Simulation summary

Q: What does DFT (LDA) give for wurtzite-type GaN with indium substituted on 25% of the cation sites (stress-free, one quasi-random Ga36In12N48 cell, lowest unconstrained path found for polarization reversal in 48 formula units) (remark: not checked against measurements)?
A: The ferroelectric switching barrier is 115.6 meV per formula unit.

Q: What does RPBE on rescaled r²SCAN geometries give for the Ti_Cu + C_i defect complex in Cu (space group Fm-3m) (108-site supercell, 1.93 Å apart, sharing 4 host neighbours, C beside 5 Cu) (remark: not checked against measurements)?
A: The binding energy (positive for attraction) is 0.866 eV.

Task: estimate the PBEsol on HSE06 geometries result for In on Hf's site in monoclinic HfO2 (space group P21/c) (charge 0, spin 1/2, about C1 symmetry, nucleus: Hf with 7 O at 2.05 to 2.25 Å, 2.11 Å from the atom with the most spin) (remark: a lower, rearranged state exists; the isotropic part lacks core polarization).
Answer: A_iso(¹⁷⁷Hf) -12.1 MHz and ¹⁷⁷Hf anisotropic hyperfine parameter b (A∥ = a + 2b) -0.40 MHz

Task: estimate the B3LYP-D4/C-PCM result for the aqueous cleavage of the Ge-H bond of Ge(GeH3)2(SiH3)-H (a cluster model of SiGe) by F⁻ (3 further explicit waters, etchant at 1 mol/L, direct path with no adduct) (remark: this method missed its lab check; ωB97M-V's barriers for Ge and SiGe are far above those from measured etch rates).
Answer: G(top) − G(bottom) at 25 °C for the two points that set the ωB97M-V barrier 171.2 kJ mol⁻¹